DFT results

r2SCAN gives rhombohedral CoGe15O56Sc16 (R-3m) (remark: the magnetic order is undecided) a net magnetic moment μ of 0.0 μB/atom. HSE06 gives NiAs-type BaO (P63/mmc) a net magnetic moment μ of 0.0 μB/atom. r²SCAN+rVV10 predicts that tetragonal AlGa2Ti2 (P4/m) has a net magnetic moment μ of 0.0 μB/atom. r²SCAN+rVV10 gives tetragonal As2OSr4 (I4/mmm) a net magnetic moment μ of 0.0 μB/atom. r2SCAN gives tetragonal Ir2Ni3 (I4/mmm) a net magnetic moment μ of 0.3 μB/atom. r²SCANh gives triclinic Pb15TaTe24 (P1) a net magnetic moment μ of 0.0 μB/atom. r²SCAN+rVV10 predicts that Th2AgZnSi2 (P-6m2) has a net magnetic moment μ of 0.0 μB/atom. r2SCAN predicts that triclinic Dy13Tl2 (P-1) (remark: 4f moments left out; the magnetic order is undecided) has a net magnetic moment μ of 0.0 μB/atom. r2SCAN gives HfZr5N5 (C2/m) a net magnetic moment μ of 0.0 μB/atom. r2SCAN gives Nb3Sb (I-42m) a net magnetic moment μ of 0.0 μB/atom. r2SCAN gives Mg2Ir5GaB2 (P4/mbm) a net magnetic moment μ of 0.0 μB/atom. r2SCAN predicts that triclinic Ge15O48RuSn8 (P1) has a net magnetic moment μ of 0.0 μB/atom. r2SCAN predicts that monoclinic La2RhZn (P21/m) has a net magnetic moment μ of 0.0 μB/atom. r2SCAN predicts that MgZr4N (C2/c) (remark: the magnetic order is undecided) has a net magnetic moment μ of 0.1 μB/atom. HSE06 predicts that monoclinic strontium metaphosphate (P21/c) has a net magnetic moment μ of 0.0 μB/atom. r2SCAN gives KAuHg (Pnma) a net magnetic moment μ of 0.0 μB/atom.